Simulation summary

trigonal Au4CuAgSn6 (P3m1) was studied in LDA (remark: doubtful: it includes the strain energy of another functional's geometry), where its enthalpy of mixing ΔH_mix from the P-6m2 end members Au2CuSn3 and Au2AgSn3 equals 0.746 meV per atom.